Simulation summary

When the (001) surface of ScAsSe (Pnma) (9.0 Å film) is calculated with DFT-HSE06, the electron affinity is 4.33 eV.

We ran DFT-r2SCAN on a (11-20)-oriented surface of IrRbTe2 (R-3m, no. 166) (8.2 Å film) and found that its electron affinity is 2.95 eV.